Within PBEsol, tetragonal VNb4C4 (I4/m) (lattice parameters set to Nb4ZrC4 values) is found to have a magnetic moment of 0.10 μ_B/atom.
tetragonal V2MgO4 (I41/amd) was studied in CAM-B3LYP, where its magnetic moment equals 0.00 μ_B/atom.
tetragonal Al3Co2Fe2Si (P4mm) was studied in PBEsol (remark: doubtful), where its magnetic moment equals 0.04 μ_B/atom.
Within PBEsol, rhombohedral NiPdMn2Sb2 (R3m) is found to have a magnetic moment of 1.33 μ_B/atom.
Within EV93, Co3PtCu (R3m) is found to have a magnetic moment of 1.09 μ_B/atom.
B2 RhMn (FM configuration) was studied in HSE06, where its magnetic moment equals 2.30 μ_B/atom.
Within r2SCAN, tetragonal Al4CuCo5 (P4/mmm) (P = 10 GPa) is found to have a magnetic moment of 0.14 μ_B/atom.
tetragonal Ni3ZnPtFe5 (P4mm) was studied in N12, where its magnetic moment equals 1.45 μ_B/atom.
Within WC, YMnRh2 (P4/mmm) is found to have a magnetic moment of 1.13 μ_B/atom.
MnFeCd (Pnma) (on the lattice of MnFeGa) was studied in r2SCAN, where its magnetic moment equals 2.07 μ_B/atom.
Co3Al2 (P4/mmm) (+1.5% biaxial strain in the (001) plane) was studied in PBEsol+SOC, where its magnetic moment equals 0.39 μ_B/atom.
cubic GaFe (Pm-3m) was studied in WC, where its magnetic moment equals 0.37 μ_B/atom.